The point defect Pd_Zn in ordered Mg0.125Zn0.875Se in F-43m, cubic (ordered alloy, Wyckoff position 4b, coordinated by 4 Se at an average distance of 2.47 Å) was studied in DFT (r2SCAN), where its Bader charge of the Pd atom (defect charge 0) equals 0.31 e and its Bader charge of the Pd atom (defect charge -1) equals 0.15 e.